First-principles data

Task: estimate the r2SCAN meta-GGA result for Al2 Ga1 La1 Sb4 (Cm).
Answer: La-site bond length averaged over the 4 nearest neighbours 3.114 Å